Simulation summary

With r2SCAN+rVV10, we obtain for initially bare cubic TaN(100), after replacing 10.4 N per nm² by O (0.77 nm² cell) (remark: a rebuilt layer, which a real surface needn't reach; from a provisional projection; the starting surface has a lower form) an arithmetic mean of the O-Ta ICOHP over added O atoms bonded to 3 Ta of -4.49 eV and a mean ICOBI per O–Ta bond, added O with 3 Ta neighbours of 0.54.